First-principles data

At the r2SCAN+rVV10 level, C$_2$H$_4$ on bare hex-La$_2$O$_3$(0001) (associative (non-dissociative) adsorption at 0.83 nm⁻²) shows a shortest C-La bond length between adsorbate and surface of 3.23 angstrom, a largest adsorption-induced change in C-C bond length of 0.004 angstrom and a largest Δr(C–H) upon adsorption of 0.002 angstrom.